With DFT (r2SCAN), we obtain for an In atom (bonded to 6 O; 2.74 Å from the defect) at an O vacancy holding two H (charge +2; as one H on metal and a hydroxyl; the missing O was bonded to 1 In, 1 Ga and 1 Zn; nearest metals Zn at 1.9 Å, Ga at 1.9 Å, In at 2.3 Å, Ga at 3.3 Å and In at 3.7 Å) in amorphous multicomponent oxide with In, Ga and Zn cations in a mole ratio of 3:2:1 (remark: not checked against measurements; a learned potential made the glass; without the cell's charged background, about 0.2 eV higher per unit of positive charge; with the core hole its sign may differ) an initial-state In 1s binding-energy shift (relative to its element's mean in the defect-free film) of 0.09 eV and an initial-state In 1s binding-energy shift (relative to the same atom without the defect) of -0.06 eV.